DFT results

one Pd atom on free-standing monolayer h-BN with a single B vacancy whose 3 rim atoms are replaced by O, where it lands
functional: r²SCAN+rVV10
electrons lost by Pd according to Bader charge analysis: 0.06 e
site-projected moment of Pd (Hirshfeld scheme): 0.00 μB
spin moment of the whole cell (N↑ − N↓): 0 μB
nearest-neighbour Pd–N distance: 2.11 angstrom

single Pd atom on suspended single-layer InSe with one V_Se in the top face, where it lands from above
functional: r²SCAN+rVV10
electrons lost by Pd according to Bader charge analysis: -0.45 e
site-projected moment of Pd (Hirshfeld scheme): 0.00 μB
spin moment of the whole cell (N↑ − N↓): 0 μB
nearest-neighbour Pd–In distance: 2.60 angstrom

Pd single atom + V_S(top) + V_S(bottom), same column, in free-standing 1H-NbS2 monolayer, where it lands
functional: rev-vdW-DF2
electrons lost by Pd according to Bader charge analysis: -0.59 e
site-projected moment of Pd (Hirshfeld scheme): 0.00 μB
spin moment of the whole cell (N↑ − N↓): 0 μB
nearest-neighbour Pd–Nb distance: 2.56 angstrom

1H-TaS2 monolayer, free-standing, with one top-side S point vacancy and one Pd atom, where it lands from below
functional: rev-vdW-DF2
electrons lost by Pd according to Bader charge analysis: -0.14 e
site-projected moment of Pd (Hirshfeld scheme): 0.00 μB
spin moment of the whole cell (N↑ − N↓): 0 μB
nearest-neighbour Pd–S distance: 2.45 angstrom
nearest-neighbour Pd–Ta distance: 2.71 angstrom

TiAl3 [#139], Pd diffusion via vacancies, on Al's site, paired with a vacancy of Al
functional: DFT (r2SCAN)
Q_Bader(Pd), lowest-energy state: -2.30 e
Pd magnetic moment in the lowest-energy configuration: 0.02 μB
ΔV_rel (ground state): -3.3 Å^3
shortest Pd–Al interatomic distance in the most stable configuration: 2.64 angstrom
shortest Pd–Ti interatomic distance in the most stable configuration: 2.81 angstrom

Au [#225], substitutional Pd solute on the Au site at a coherent (111) twin boundary
functional: r²SCAN (VASP)
net atomic charge of Pd from Bader analysis, site nearest the fault plane: 0.1 e
closest palladium–gold contact at the position nearest the plane of the fault: 2.895 angstrom
off-center displacement of Pd at the site closest to the fault plane: 0.00 angstrom
Bader charge on Pd in the bulk-like region far from the fault: 0.1 e
shortest nearest-neighbour distance d(Pd–Au) at a site remote from the fault: 2.895 angstrom
off-center displacement of Pd far from the fault: 0.00 angstrom

single Pd atom on freestanding graphene with a divacancy whose 4 edge carbons each bind a single H, where it lands
functional: r²SCAN+rVV10
electrons lost by Pd according to Bader charge analysis: 0.16 e
site-projected moment of Pd (Hirshfeld scheme): 0.00 μB
spin moment of the whole cell (N↑ − N↓): 0 μB
nearest-neighbour Pd–C distance: 2.11 angstrom

one Pd atom on free-standing monolayer 1T-PtS2 with one S vacancy in the upper face, where it lands from below
functional: r²SCAN+rVV10
electrons lost by Pd according to Bader charge analysis: 0.30 e
site-projected moment of Pd (Hirshfeld scheme): 0.00 μB
spin moment of the whole cell (N↑ − N↓): 0 μB
nearest-neighbour Pd–S distance: 2.19 angstrom
nearest-neighbour Pd–Pt distance: 2.63 angstrom